Calculated properties

formula, space group, system, theory, remark, result, experiment
N₄NdTa₂, Cmcm, -, DFT (r2SCAN), 4f moments left out, net spin moment 0.00 μB per atom, -
CaCd₇Cu₁₆S₃₂Sn₈, I4̄2m, -, r2SCANh, -, net spin moment 0.00 μB per atom, -
orthorhombic perovskite FeO₃Tb, -, -, r2SCAN+U+rVV10, -, minimum eigenvalue of the hole effective-mass tensor 2.16 mₑ; mh* along the heaviest direction 2.85 mₑ; splitting between the spin-up and spin-down valence band maxima 0.00 eV; vertical energy spacing from the valence band edge to the next band below 0.06 eV, -
SrV4O10, P-1, -, hybrid DFT (HSE06), -, theoretical bandgap 2.01 eV, -
Ba₇MnO₃₂W₈, P1, -, B3LYP, -, volume per atom 17.2 Å3/atom, -
rhombohedral F₃Ga, -, spin-restricted, DFT (r2SCAN), -, theoretical min. direct gap 6.24 eV, "F3Ga (rhombohedral, R-3c): band gap 9.6 eV"
Ga₂PdTm(112) surface, Cmcm, -, DFT (r2SCAN), -, surface energy γ 1.37 J/m², -
A15 Mo₃Sn(310) surface, Pm3̄n, -, r2SCAN+rVV10, -, surface energy γ 2.67 J/m², -